{"formula": "Cs3Tl2I7", "sg": "I4/mmm", "xc": "r2SCAN meta-GGA", "shear modulus [GPa]": 4, "Young's modulus [GPa]": 12}
{"formula": "Zr4PS5", "sg": "C2/m, No. 12", "xc": "r2SCAN meta-GGA", "shear modulus [GPa]": 47, "Young's modulus [GPa]": 117}
{"formula": "PdSn", "sg": "Pnma, No. 62", "xc": "r2SCAN meta-GGA", "shear modulus [GPa]": 40, "Young's modulus [GPa]": 106}
{"formula": "GdMgNi4", "sg": "F-43m", "xc": "r2SCAN meta-GGA", "shear modulus [GPa]": 61, "Young's modulus [GPa]": 159}
{"formula": "NbPd15Se32", "sg": "P1, No. 1", "xc": "r2SCAN meta-GGA", "shear modulus [GPa]": 24, "Young's modulus [GPa]": 63}
{"formula": "Sr6CaHf(BO3)6", "sg": "R-3, No. 148", "xc": "r2SCAN meta-GGA", "shear modulus [GPa]": 43, "Young's modulus [GPa]": 107}
{"formula": "Rb2PdSe2", "sg": "Immm, No. 71", "xc": "r2SCAN+rVV10", "shear modulus [GPa]": 15, "Young's modulus [GPa]": 40}
{"formula": "Zr8Si", "sg": "I4/mmm, No. 139", "xc": "r2SCAN meta-GGA", "shear modulus [GPa]": 37, "Young's modulus [GPa]": 99}
{"formula": "Pd2Al", "sg": "Cmmm, No. 65", "xc": "r2SCAN meta-GGA", "shear modulus [GPa]": 54, "Young's modulus [GPa]": 147}
{"formula": "CaLa5Sn3", "sg": "Pnma, No. 62", "xc": "r2SCAN meta-GGA", "shear modulus [GPa]": 16, "Young's modulus [GPa]": 43}
{"formula": "InSbSe", "sg": "Pbam, No. 55", "xc": "r2SCAN meta-GGA", "shear modulus [GPa]": 10, "Young's modulus [GPa]": 26}
{"formula": "BiCuPtS2", "sg": "Cmc21, No. 36", "xc": "r2SCAN meta-GGA", "shear modulus [GPa]": 35, "Young's modulus [GPa]": 94}
{"formula": "Sc3As2Se", "sg": "Immm, No. 71", "xc": "r2SCAN+rVV10", "shear modulus [GPa]": 64, "Young's modulus [GPa]": 157}
{"formula": "Ti3ON", "sg": "C2/m, No. 12", "xc": "r2SCAN meta-GGA", "shear modulus [GPa]": 96, "Young's modulus [GPa]": 249}
{"formula": "GdNiGa2", "sg": "Cmmm, No. 65", "xc": "r2SCAN meta-GGA", "shear modulus [GPa]": 57, "Young's modulus [GPa]": 145}
{"formula": "Sr2ZnSi2O7", "sg": "P-421m", "xc": "r2SCAN+rVV10", "shear modulus [GPa]": 48, "Young's modulus [GPa]": 124}
{"formula": "GdNi(SO4)(OH)3", "sg": "Pnma, No. 62", "xc": "r2SCAN+U", "shear modulus [GPa]": 43, "Young's modulus [GPa]": 109}
{"formula": "MnNbOF5·4H2O", "sg": "P21, No. 4", "xc": "r2SCAN+U+rVV10", "shear modulus [GPa]": 16, "Young's modulus [GPa]": 37}
{"formula": "Sc3In2Ga", "sg": "P4/mmm, No. 123", "xc": "r2SCAN meta-GGA", "shear modulus [GPa]": 40, "Young's modulus [GPa]": 102}
{"formula": "SrSn3S4", "sg": "Pm, No. 6", "xc": "r2SCAN+rVV10", "shear modulus [GPa]": 25, "Young's modulus [GPa]": 62}
{"formula": "Sr3Cu2In3", "sg": "C2/m, No. 12", "xc": "r2SCAN meta-GGA", "shear modulus [GPa]": 18, "Young's modulus [GPa]": 46}
{"formula": "Mn9Co7", "sg": "Pm-3m, No. 221", "xc": "r2SCAN meta-GGA", "shear modulus [GPa]": 106, "Young's modulus [GPa]": 263}
{"formula": "MgPdIn3", "sg": "P21/c, No. 14", "xc": "r2SCAN+rVV10", "shear modulus [GPa]": 21, "Young's modulus [GPa]": 58}
{"formula": "Ba2YAlTe5", "sg": "Cmc21, No. 36", "xc": "r2SCAN+rVV10", "shear modulus [GPa]": 17, "Young's modulus [GPa]": 44}